Simulation summary

BEEF-vdW on rescaled rev-vdW-DF2 geometries predicts that F_Ti in TiSi(210) (Si/Ti-terminated, site depth 0.8 Å) (axes b < c < a, F relaxes off the site) (remark: the same calculation in rev-vdW-DF2 missed its lab check on pure metals; metastable, as the impurity lies lower away from the site) has an E_f(F_Ti) vs. HF(g) − 0.5 H2(g) and solid Ti of 2.23 eV and a segregation energy E_seg with respect to the same type of site at a depth of 5.1 Å (negative if this site is favoured) of -1.89 eV.
BEEF-vdW on rescaled rev-vdW-DF2 geometries gives the Ru(10-11) slab with a single Cl-for-Ru substitution at 0.3 Å depth (Cl relaxes off the site) (remark: the same calculation in rev-vdW-DF2 missed its lab check on pure metals) an E_f(Cl_Ru) vs. HCl(g) − 0.5 H2(g) and solid Ru of -0.37 eV and a segregation energy E_seg with respect to the same type of site at a depth of 4.4 Å (negative if this site is favoured) of -4.88 eV.
RPBE on rescaled rev-vdW-DF2 geometries predicts that the Cu(100) slab with a single O-for-Cu substitution at 5.4 Å depth (O relaxes off the site) (remark: the same calculation in rev-vdW-DF2 missed its lab check on pure metals) has a substitution energy ΔE_sub (O reservoir: H2O gas minus H2, Cu reservoir: solid Cu) of 2.90 eV.
r²SCAN+rVV10 on rescaled rev-vdW-DF2 geometries predicts that substitutional Sb at a top-layer Al site of the Al-terminated γ-TiAl(110) surface (indices of the four-atom cell) (remark: the same calculation in rev-vdW-DF2 missed its lab check on pure metals; the slab may have a lower magnetic state) has an E_form(Sb_Al) with respect to SbH3(g) − 3/2 H2(g) and solid Al of -2.39 eV and a segregation energy E_seg with respect to the same type of site at a depth of 5.5 Å (negative if this site is favoured) of -1.21 eV.
r²SCAN+rVV10 on rescaled rev-vdW-DF2 geometries gives Ge_Mo in MoSi2(10-11) (hexagonal, Si termination, site depth 2.4 Å) (remark: the same calculation in rev-vdW-DF2 missed its lab check on pure metals; metastable, as a structure with a displaced host atom lies over 1 eV lower) a reaction energy ΔE for host + Ge(s) → Ge-substituted host + Mo(s) of 4.06 eV and a segregation energy E_seg with respect to the same type of site at a depth of 4.6 Å (negative if this site is favoured) of -1.00 eV.
BEEF-vdW on rescaled rev-vdW-DF2 geometries gives Si-terminated ZrSi2(021) with one Zr atom 4.3 Å below the surface replaced by C (axes c < a < b, C relaxes off the site) (remark: the same calculation in rev-vdW-DF2 missed its lab check on pure metals) a substitutional defect formation energy (μ_C from gaseous CH4 minus 2 H2, μ_Zr from bulk solid Zr) of 6.09 eV and a segregation energy E_seg with respect to the same type of site at a depth of 4.6 Å (negative if this site is favoured) of -0.43 eV.
rev-vdW-DF2 predicts that Sn in place of one Si atom 5.1 Å below the Si-terminated PtSi(011) surface (axes b < a < c) (remark: this method missed its lab check on pure metals) has an energy change on replacing one silicon atom with tin (source: solid α-tin, sink: solid silicon) of 0.91 eV.
rev-vdW-DF2 gives the Si-terminated NiSi2(111) surface with one Si atom at 1.4 Å depth replaced by Mg (remark: this method missed its lab check on pure metals) a reaction energy ΔE for host + Mg(s) → Mg-substituted host + Si(s) of 0.22 eV and a segregation energy E_seg with respect to the same type of site at a depth of 4.6 Å (negative if this site is favoured) of 0.60 eV.
RPBE on rescaled rev-vdW-DF2 geometries predicts that one ruthenium atom replacing a host atom 3.4 Å beneath the (100) face of ferromagnetic nickel (remark: the same calculation in rev-vdW-DF2 missed its lab check on pure metals) has a Ru-on-Ni substitutional formation energy E_form with chemical potentials from the elemental solids (Ni ferromagnetic) of 0.47 eV and a segregation energy E_seg with respect to the same type of site at a depth of 5.2 Å (negative if this site is favoured) of 0.04 eV.
r²SCAN+rVV10 on rescaled rev-vdW-DF2 geometries predicts that Ti in place of one Al atom 2.4 Å below the Al(111) surface (remark: the same calculation in rev-vdW-DF2 missed its lab check on pure metals) has a reaction energy ΔE for host + Ti(s) → Ti-substituted host + Al(s) of -1.11 eV and a segregation energy E_seg with respect to the same type of site at a depth of 4.7 Å (negative if this site is favoured) of 0.23 eV.
BEEF-vdW on rescaled rev-vdW-DF2 geometries predicts that one H atom filling a single Ni vacancy 1.7 Å beneath the Ni/Si-terminated (111) facet of NiSi (axes b < a < c, H sits at the side of the vacancy, whose formation is included) (remark: the same calculation in rev-vdW-DF2 missed its lab check on pure metals) has a substitution energy (H taken from gaseous ½ H2, Ni returned to ferromagnetic solid Ni) of 1.98 eV and a segregation energy E_seg with respect to the same type of site at a depth of 4.0 Å (negative if this site is favoured) of -0.63 eV.
rev-vdW-DF2 gives one W atom filling a single Co vacancy 3.8 Å beneath the Co/Si-terminated (110) facet of CoSi2 (remark: this method missed its lab check on pure metals; metastable, as the impurity lies lower away from the site) a W-on-Co substitutional formation energy E_form with chemical potentials from the elemental solids (Co ferromagnetic) of 2.70 eV.
BEEF-vdW on rescaled rev-vdW-DF2 geometries gives Nb in place of one W atom 2.2 Å below the W(110) surface (remark: the same calculation in rev-vdW-DF2 missed its lab check on pure metals) a reaction energy ΔE for host + Nb(s) → Nb-substituted host + W(s) of -0.37 eV and a segregation energy E_seg with respect to the same type of site at a depth of 4.4 Å (negative if this site is favoured) of 0.01 eV.
RPBE on rescaled rev-vdW-DF2 geometries gives a single substitutional S impurity in the surface plane of Ir(111) (S relaxes off the site) (remark: the same calculation in rev-vdW-DF2 missed its lab check on pure metals) a substitution energy ΔE_sub (S reservoir: H2S gas minus H2, Ir reservoir: solid Ir) of 0.11 eV and a segregation energy E_seg with respect to the same type of site at a depth of 4.4 Å (negative if this site is favoured) of -2.73 eV.
RPBE on rescaled rev-vdW-DF2 geometries predicts that As incorporated at one Si lattice site in the surface plane of CoSi(100) with mixed Co–Si termination (remark: the same calculation in rev-vdW-DF2 missed its lab check on pure metals; the clean slab may be magnetic) has an E_form(As_Si) with respect to AsH3(g) − 3/2 H2(g) and solid Si of -0.44 eV.
r²SCAN gives substitutional Rh on the Ta site in amorphous Ta75Si25 (mean over sites) (remark: not checked against measurements; a learned potential made the glass) an E_f of the substitutional defect relative to bulk Rh and bulk Ta of -0.97 eV.